Calculated properties

Li3B4C4 in P2/m by r2SCAN meta-GGA -> net magnetization 0.00 Bohr magnetons per atom
Lu$_{2}$ZrS$_{5}$ in C2/m by r²SCAN+rVV10 -> net magnetization 0.00 Bohr magnetons per atom
Ca2FeMo3O12 in C2/c by r²SCAN+U (remark: the magnetic order is undecided) -> net magnetization 0.22 Bohr magnetons per atom
Li$_{2}$NbSbO$_{6}$ in R3 by r2SCAN meta-GGA -> net magnetization 0.00 Bohr magnetons per atom
PtHfO$_{4}$ in Imma by r2SCAN meta-GGA -> net magnetization 0.00 Bohr magnetons per atom
DyCuAl3 in I4mm by GGA-PBEsol (remark: 4f moments left out) -> net magnetization 0.00 Bohr magnetons per atom
Li$_{3}$In$_{7}$ in P6$_{3}$mc by r2SCAN meta-GGA -> net magnetization 0.00 Bohr magnetons per atom
NiGaAl2 in Pnma by r2SCAN meta-GGA -> net magnetization 0.00 Bohr magnetons per atom
Ni$_{14}$O$_{15}$ in C2/m by r2SCAN meta-GGA -> net magnetization 0.00 Bohr magnetons per atom
Mn$_{3}$Al$_{6}$C$_{2}$ in C2 by r2SCAN meta-GGA -> net magnetization 0.00 Bohr magnetons per atom
FeGa$_{2}$N$_{3}$ in I-4m2 by r2SCAN meta-GGA -> net magnetization 0.00 Bohr magnetons per atom
Zn$_{2}$MnF$_{6}$ in C2/m by r²SCANh (remark: the magnetic order is undecided) -> net magnetization 0.00 Bohr magnetons per atom
LaAuIn$_{4}$ in Cmcm by r2SCAN meta-GGA -> net magnetization 0.00 Bohr magnetons per atom
Rb$_{3}$Cu$_{5}$Se$_{5}$ in C222$_{1}$ by r²SCAN+rVV10 -> net magnetization 0.00 Bohr magnetons per atom
BaWO$_{3}$F$_{2}$ in Pmn2$_{1}$ by HSE06 hybrid DFT -> net magnetization 0.00 Bohr magnetons per atom
GeS$_{2}$ in Cmc2$_{1}$ by r²SCAN+rVV10 -> net magnetization 0.00 Bohr magnetons per atom
TiGe7O16 in P2/m by r2SCAN meta-GGA -> net magnetization 0.00 Bohr magnetons per atom
ordered PbSb$_{0.25}$P$_{0.75}$ in P-3 by r²SCAN+rVV10 -> net magnetization 0.00 Bohr magnetons per atom
Pb$_{2}$Te$_{7}$O$_{16}$ in P3 by HSE06 hybrid DFT -> net magnetization 0.00 Bohr magnetons per atom
Cs3TlHf2O6 in Ama2 by r2SCAN meta-GGA -> net magnetization 0.00 Bohr magnetons per atom
KV$_{3}$Si$_{2}$O$_{9}$ in P6$_{3}$/mmc by r²SCAN+U -> net magnetization 0.00 Bohr magnetons per atom
Na$_{5}$Ca$_{2}$LaN$_{2}$ in P3m1 by vdW-DF-cx -> net magnetization 0.00 Bohr magnetons per atom
ordered In$_{0.4}$Al$_{0.6}$Sb in C222$_{1}$ by r²SCAN+rVV10 -> net magnetization 0.00 Bohr magnetons per atom
Ga$_{5}$Al$_{10}$Sb$_{8}$As$_{7}$ in C2 by r²SCAN+rVV10 -> net magnetization 0.00 Bohr magnetons per atom